Calculated properties

hydrogen-covered silicon (001) 2×1 surface, reaction SiHCl(g) + H* → SiH2Cl* (insertion in a surface bond) at a surface Ge atom next to Ge, 2.36 nm² supercell by RPBE//r2SCAN+rVV10 (remark: not checked against measurements; a lower path may exist) -> activation barrier (from the adsorbed state) 0.13 eV, transition-state energy (relative to the separated reactants) -0.14 eV, reverse barrier 1.79 eV
SiO2(101) surface (α-cristobalite) bearing 4.9 OH/nm² as single silanols, reaction O-SiH2(NEt2)* → O-SiH2(NHEt)* + CH2=CH2 (alkene elimination; following O-H* + SiH2(NEt2)2 → O-SiH2(NEt2)* + HNEt2; the grafted Si is bonded to one O of the surface), 1.63 nm² supercell by ωB97M-V//r2SCAN+rVV10 with a CCSD(T) cluster correction (remark: not checked against measurements) -> activation barrier 2.35 eV, reverse barrier (from the adsorbed products) 1.55 eV
surface-fluorinated wurtzite ZnO(10-10), θ(F) = 11.9 nm⁻², ligand transfer F* + AlCl(CH3)2 → Cl* + AlF(CH3)2, which hands Cl to a top Zn atom (originally bonded to 4 F and 1 O), 1.34 nm² supercell by HSE06-D3(BJ)//r2SCAN+rVV10 (remark: r2SCAN+rVV10 missed its lab check on barriers; a higher saddle may lie on the way; a lower path may exist; the surface is metastable, as it has a lower form) -> activation barrier (from the adsorbed state) 0.33 eV, transition-state energy (relative to the separated reactants) -1.62 eV, reverse barrier (from the adsorbed products) 0.87 eV, overall barrier (largest rise from any state to a later one, desorption included) 1.65 eV
clean copper (111) surface, reaction MoCl5 → MoCl4* + Cl* at a full inhibitor layer of pyridine (bound by pyridine → C5H4N* + ½ H2; 4.7 per nm²), surface cell area 1.48 nm² by optB88-vdW//r2SCAN+rVV10 (remark: not checked against measurements; from a constrained structure, not a true saddle; the adsorbed precursor is ionized, so this holds only at about one per cell; the inhibitors move aside, over an unknown barrier; the top may be a constrained point on the way into the layer) -> activation barrier (from the adsorbed state) 1.52 eV
clean TiN (100) facet, reaction BuNH2 → C4H10N* + H* (by N-H scission, with the H going to the surface's N; BuNH2 = butylamine), surface cell area 1.16 nm² by r2SCAN+rVV10 (remark: this method missed its lab check on barriers) -> activation barrier (from the adsorbed state) 1.03 eV, transition-state energy (relative to the separated reactants) -0.31 eV
clean ruthenium (0001) surface, reaction Et2S → C4H9S* + H* (by C-H scission; Et2S = diethyl sulfide), surface cell area 1.01 nm² by optB88-vdW//r2SCAN+rVV10 (remark: r2SCAN+rVV10 missed its lab check on barriers) -> activation barrier (from the adsorbed state) 0.63 eV, transition-state energy (relative to the separated reactants) -1.43 eV
Si(110) surface with each topmost Si atom bonded to one H atom, etch step (*Si)(*SiH)2SiCl + H2O(g) → (*Si)(*SiH)SiCl(OH) + *SiH2 (H2O breaking the Si-Si chain bond), cell area 1.25 nm² by HSE06-D3(BJ)//r2SCAN+rVV10 with a CCSD(T) cluster correction (remark: r2SCAN+rVV10 missed its lab check on barriers) -> activation barrier (from the adsorbed state) 2.80 eV, transition-state energy (relative to the separated reactants) 2.65 eV, reverse barrier 2.06 eV
amorphous HfO2 with 6.7 OH per nm², reaction C6H5S* + H* → PhSH at a full inhibitor layer of benzenethiol (bound by PhSH + OH* → C6H5S* + H2O; 4.2 per nm²), 1.19 nm² cell by rev-vdW-DF2//r2SCAN+rVV10 (remark: r2SCAN+rVV10 missed its lab check on layers' densities and losses; one patch of a glass that a learned potential made) -> activation barrier 0.46 eV, reaction energy (to the adsorbed products) 0.14 eV, reaction energy (to the separated products) 1.24 eV, desorption energy of the gaseous product 1.10 eV
hydrogenated amorphous silicon, with 10% H (modelled as H12Si108), reaction Si-H + HF → Si-F + H2 of one molecule with one Si-H bond, at one 1.49 Å bond picked for a low transition state, with the attacked Si bonded to H at 1.49, H at 1.49, Si at 2.30 and Si at 2.30 Å, and the leaving H to Si at 1.49 Å, the 2nd of 2 such by r2SCAN on r2SCAN+rVV10 geometries (remark: barely checked against measurements; a learned potential made the glass; other bonds change too; probably about 0.2 eV too low, to judge by coupled cluster on molecules; the highest of 2 saddles) -> activation barrier (from the molecule's lowest state beside the bond) 1.45 eV
vitreous Hf2Si2O5N2, reaction Si-N + H2O → Si-OH + H-N of one molecule with one Si-N bond, attack at Si bearing 2 O and 2 N, one 1.69 Å bond chosen as representative, leaving N attached to 3 Si with its other bonds 120° and 151° from it by rev-vdW-DF2 on r2SCAN+rVV10 geometries (remark: barely checked against measurements; a learned potential made the glass; other bonds change too; probably about 0.2 eV too low, to judge by coupled cluster on molecules; the search is unsure in glasses with a metal; includes the molecule's move from another atom, where it may react more easily; the attacked bond doesn't fully break) -> activation barrier (from the molecule's lowest state beside the bond) 2.81 eV
Ge(001)-(2×1) with all other surface sites capped by H, reaction PH2C(CH3)3(g) → PHC(CH3)3* + H* (dissociative adsorption) at the two atoms of one dimer (bare Ge and bare Ge), 2.56 nm² supercell by RPBE//r2SCAN+rVV10 (remark: r2SCAN+rVV10 missed its lab check on barriers) -> activation barrier (from the adsorbed state) 0.74 eV, transition-state energy (relative to the separated reactants) 0.33 eV, reverse barrier 0.98 eV
Cl-covered Au(111) (0.9 Cl atoms per nm² on the terrace), etch step *Au + *Cl → AuCl(g) (the Au is an adatom, and takes Cl from the terrace), 1.16 nm² supercell by r2SCAN+rVV10 (remark: not checked against measurements; a higher saddle may lie on the way) -> activation barrier 0.04 eV, reverse barrier (from the adsorbed products) 0.25 eV, overall barrier (largest rise from any state to a later one, desorption included) 2.76 eV
clean tungsten (110) surface, reaction C5H7O2* + NH3 → Hacac + NH2* at a full inhibitor layer of acetylacetone (enol) (bound by Hacac → C5H7O2* + ½ H2; 2.7 per nm²), surface cell area 1.48 nm² by rev-vdW-DF2//r2SCAN+rVV10 (remark: r2SCAN+rVV10 missed its lab check on layers' densities and losses) -> activation barrier (from the adsorbed state) 0.88 eV, transition-state energy (relative to the separated reactants) 0.52 eV, reaction energy (from the separated reactants to the adsorbed products) 0.20 eV, reaction energy (from the separated reactants to the separated products) 1.67 eV, desorption energy of the gaseous product 1.47 eV
bare (001) surface of monoclinic WO3, etch step NF3(g) → 2 F (each on 1 W) + NF (on 1 O) (NF3 breaking its N-F bond), 1.08 nm² supercell by rev-vdW-DF2//r2SCAN+rVV10 (remark: not checked against measurements) -> activation barrier (from the adsorbed state) 0.62 eV, transition-state energy (relative to the separated reactants) 0.31 eV, reverse barrier 2.24 eV, overall barrier (largest rise from any state to a later one) 0.62 eV
otherwise clean silicon (001)-(2×1) surface, reaction Cl* + H* → HCl(g) (recombinative desorption) at the two atoms of one dimer (Si-Cl and Sn-H), 2.36 nm² supercell by RPBE//r2SCAN+rVV10 (remark: r2SCAN+rVV10 missed its lab check on barriers) -> activation barrier 1.65 eV, reverse barrier (from the adsorbed products) 0.20 eV, overall barrier (largest rise from any state to a later one, desorption included) 1.65 eV
wurtzite CoO(0001) with 5.7 bridging OH per nm² (a model of cobalt's native oxide), reaction Ru(dmbd)(CO)3 → Ru(dmbd)(CO)2* + CO (Ru(dmbd)(CO)3 = tricarbonyl(2,3-dimethylbutadiene)ruthenium), 1.40 nm² cell by optB88-vdW//r2SCAN+rVV10 (remark: r2SCAN+rVV10 missed its lab check on barriers; a lower path may exist; this method nearly closes the oxide's gap) -> activation barrier (from the adsorbed state) 1.03 eV, transition-state energy (relative to the separated reactants) 0.27 eV